First-principles data

[r²SCAN+U] triclinic FeS2O6F2 (P1): maximum atomic magnetic moment μ_max = 3.50 μB, saturation magnetization = 0.00 T, energy advantage of parallel spin alignment over the best alternative arrangement = -2 meV per magnetic atom
[DFT (r2SCAN)] monoclinic magnesium metaborate (C2/c): mass per unit volume = 3.33 g cm⁻³, E_coh = 6.36 eV per atom
[r²SCAN+rVV10] rhombohedral NiPtCl6 (R3) (remark: the magnetic order is undecided): magnetic moment per atom = 0.25 μ_B/atom
[DFT (r2SCAN)] orthorhombic ThPtGe (Amm2): ΔHf = -1.17 eV per atom
[r²SCANh] double perovskite Ba2InSbO6: average volume per atom = 14.1 Å^3/atom
[PET-MAD, harmonic (on a structure that the potential relaxed and DFT didn't)] orthorhombic LiLaSnP2 (Pnma): minimum optical mode frequency at Γ from a machine-learning force field (MLFF, imaginary modes negative) = 52 cm⁻¹, highest Γ-point phonon frequency without LO-TO splitting (machine-learning potential) = 429 cm⁻¹, lowest phonon frequency at cell-doubling wavevectors from a machine-learning potential (negative if imaginary) = 34 cm⁻¹, most negative phonon frequency (MLIP, 0 if no imaginary modes) = 0 cm⁻¹, phonon ω_max (MLIP) = 429 cm⁻¹, average phonon frequency from a machine-learning interatomic potential = 194 cm⁻¹
[DFT (r2SCAN)] trigonal Sc3RuIn2 (P-3m1), non-spin-polarized: average volume per atom = 20.0 Å^3/atom
[hybrid DFT (HSE06)] RbLiY2Se4 (R-3m): theoretical smallest direct band-gap energy Eg,dir = 3.49 eV